Task: estimate the PBE+D3(BJ) result for a sheet of ScVAs$_{2}$Cl$_{2}$ [Pm, No. 6] (1 layer).
Answer: cleavage energy 0.40 J m⁻²

Experiment gives bulk As2Te3 (C2/m) a band gap of 1.0 eV (298 K).
Task: estimate the PBE+D3(BJ) result for a sheet of arsenic tritelluride [C2/m, No. 12] (2 layers).
Answer: calculated band gap 0.52 eV

Q: What does LDA give for a neutral Sn vacancy in MoSn2 [P6222] (27-atom cell)?
A: The average outward movement of the atoms coordinating the defect site is -0.100 Å and the maximum displacement of a host atom from its unrelaxed position is 0.425 Å.

Q: What does PW91 give for Zr4Sc2GaTe2 [Amm2]?
A: The N(E) within ~0.4 eV of E$_{F}$ is 0.537 states/eV per atom.

Task: estimate the PBEsol result for Ni₄PdIrZr₂Si₈ [Pm, monoclinic].
Answer: mass density 6.977 g/cm^3, average nearest-neighbor distance 2.364 Å, cell length a 5.366 Å, lattice constant b 3.634 Å, lattice parameter c 11.56 Å and cell angle beta (conventional cell) 96.65 deg

Task: estimate the PBE+D3(BJ) result for silicon substituting for nitrogen (Si$_{N}$) in boron nitride [Cmc2$_{1}$, No. 36] (under +1.6% of biaxial strain in the (11-20) plane, 1 in 16).
Answer: net magnetic moment of the simulation cell (spin only) 0.998 μ_B and highest spin magnetic moment among all atomic sites 0.196 μ_B

Task: estimate the LAK result for ordered Hf$_{0.5}$Zr$_{0.5}$VTe$_{4}$ [P2/m, No. 10].
Answer: N(E) within ~0.4 eV of E$_{F}$ 0.408 states/eV per atom, spin polarisation in the vicinity of the Fermi level 44.89 % and highest spin magnetic moment among all atomic sites 1.641 μ_B

Q: What does r²SCAN give for a neutral F vacancy in CrF3 [R-3c] (32-atom cell, F-rich)?
A: The formation energy E$_{f}$ is 5.20 eV.

Q: What does PBE+D3(BJ) give for hafnium diselenide [P6$_{3}$/mmc, No. 194] (remark: doubtful)?
A: The N(E) within ~0.2 eV of E$_{F}$ is 0.153 states/eV per atom.

Q: What does rSCAN give for In substituting for Mg in MgAl3B8 [P6/mmm] (1 in 4) (remark: doubtful: the k-mesh, or the interpolation on it, may be too coarse)?
A: The N(E) within ~0.4 eV of E$_{F}$ is 0.110 states/eV per atom.

Task: estimate the RPBE result for a sheet of ordered MoS$_{1.5}$Te$_{0.25}$Se$_{0.25}$ (remark: doubtful: it includes the strain energy of another functional's geometry).
Answer: mixing energy relative to isostructural Mo$_{2}$S$_{3}$Se and Mo$_{2}$S$_{3}$Te sheets -0.832 meV atom⁻¹

Q: What does PBE+D3(BJ) give for a sheet of SnPtS$_{2}$Se$_{2}$ [Pm, No. 6] (3 layers) (remark: doubtful)?
A: The electron affinity χ is 5.37 eV.

Task: estimate the LDA result for B11 ZrAg [P4/nmm, No. 129] (remark: doubtful: it includes the strain energy of another functional's geometry).
Answer: formation energy from the elements -0.17 eV per atom

Task: estimate the PBE result for a neutral niobium monovacancy (V$_{Nb}$) in ferroelectric LN (40-atom cell, from the pure elements).
Answer: formation energy E$_{f}$ 16.67 eV

Task: estimate the PBE result for CsAuIBr$_{2}$ [Fmmm, No. 69].
Answer: mass density 5.135 g/cm^3, average nearest-neighbor distance 2.878 Å, cell length a 11.48 Å, lattice constant b 11.69 Å and lattice parameter c 11.89 Å

Q: What does r²SCAN give for niobium substituting for molybdenum (Nb$_{Mo}$) in WMo$_{2}$C$_{3}$ [P-6m2, No. 187] (25% Nb)?
A: The cell length a is 2.935 Å, the lattice parameter c is 8.518 Å, the mean distance between the dopant and its 6 nearest neighbours is 2.268 Å and the lattice volume change on a per-atom basis is 1.740 %.

Q: What does r²SCAN give for FeB-type titanium monosilicide?
A: The N(E) within ~0.2 eV of E$_{F}$ is 0.267 states/eV per atom.

Q: What does PBEsol give for a (110) slab of Fe$_{3}$Co$_{2}$Ni [P4/mmm, No. 123] (8.1 Å film) (remark: doubtful)?
A: The spin polarisation in the vicinity of the Fermi level is -62.03 %.

Q: What does PBEsol give for the (010) surface of CoNiSi [Pnma] (5.5 Å film)?
A: The N(E) within ~0.2 eV of E$_{F}$ is 1.156 states/eV per atom.

Task: estimate the PBEsol result for titanium orthosilicate [I4$_{1}$md, No. 109].
Answer: calculated band gap 1.53 eV

Q: What does PBE give for a neutral aluminum monovacancy (V$_{Al}$) (site 3 of 5) in ordered W$_{0.5}$Mo$_{0.5}$Al$_{5}$ [P312, No. 149] (36-atom cell)?
A: The average outward movement of the atoms coordinating the defect site is -0.024 Å and the maximum displacement of a host atom from its unrelaxed position is 0.140 Å.

Q: What does PBE+D3(BJ) give for YTaCl₈ [No. 3] (remark: doubtful)?
A: The hole effective mass (harmonic mean over directions) is 2.552 m₀.

Q: What does PBEsol give for a neutral lithium monovacancy (V$_{Li}$) in Li$_{2}$SbNbO$_{6}$ [R-3, No. 148] (40-atom cell, from the pure elements)?
A: The formation energy E$_{f}$ is 5.13 eV.

Task: estimate the PBEsol result for copper substituting for nickel (Cu$_{Ni}$) (next to 4 Co, 4 Ni and 4 Sb) in Co$_{3}$Ni$_{3}$Sb$_{2}$ [P4mm, No. 99] (8.33% Cu).
Answer: N(E) within ~0.4 eV of E$_{F}$ 0.866 states/eV per atom, net magnetic moment of the simulation cell (spin only) 4.445 μ_B and highest spin magnetic moment among all atomic sites 0.678 μ_B

When C (Fd-3m) is measured, the shear modulus is 530.6 GPa (diamond, 300 K), the Young's modulus is 1141 GPa (diamond, natural diamond), the C11 is 1076.4 GPa (cubic, 298 K), the C12 is 125 GPa (cubic, single crystal), the C44 is 578 GPa (diamond, single crystal, 298 K, adiabatic) and the Poisson's ratio is 0.07 (diamond, indenter).
Q: What does rSCAN give for C [Fd-3m]?
A: The Voigt–Reuss–Hill shear modulus is 552.6 GPa, the Hill Young's modulus E$_{H}$ is 1180 GPa, the elastic modulus C$_{11}$ is 1120 GPa, the elastic modulus C$_{12}$ is 122.8 GPa, the elastic modulus C$_{44}$ is 591.9 GPa and the Poisson's ratio from the Hill-averaged bulk and shear moduli is 0.068.

Experimentally, CrSi (P213) has a work function of 3.47 eV (298 K).
Q: What does r²SCAN give for a (001) slab of chromium monosilicide [P2$_{1}$3, No. 198] (6.8 Å film) (remark: doubtful)?
A: The workfunction is 4.40 eV.

Q: What does PBE give for the (010) surface of InAlPAs [Pm] (10.2 Å film)?
A: The valence band maximum below the vacuum level is 5.14 eV.

Task: estimate the PET-OMat-S+D3(BJ) (machine-learned potential) result for a (11-20) slab of Ca$_{2}$NI [R-3m, No. 166] (3.8 Å film).
Answer: surface energy 0.58 J m⁻²

Q: What does rev-vdW-DF2 give for a neutral nitrogen monovacancy (V$_{N}$) (next to 3 B) in SbBN$_{2}$ [P-3m1, No. 164] (32-atom cell, from the pure elements)?
A: The formation energy E$_{f}$ is 6.10 eV.

Q: What does PBEsol give for neutral antisite antimony on the cadmium sublattice (Sb$_{Cd}$) (4-fold site) in SrCd$_{2}$PSb [P3m1, No. 156] (30-atom cell, from the pure elements)?
A: The formation energy E$_{f}$ is 1.77 eV.

Task: estimate the PBEsol result for the (11-20) surface of WC-type NbN [P-6m2] (7.3 Å film).
Answer: average nearest-neighbor distance 2.130 Å, vertical distance between the film's topmost and bottommost nuclei 5.681 Å and shortest interatomic distance 2.042 Å

Q: What does HSE06@PBE give for lithium tetrachlorogallate [C2/m, No. 12]?
A: The calculated E$_{g}$ (direct) is 4.501 eV.